DFT results

1. AuYO2 (R-3m, No. 166), (10-10) surface plane, film thickness 10.2 Å: HISS (remark: doubtful: it includes the strain energy of another functional's geometry) surface energy 2.15 J/m2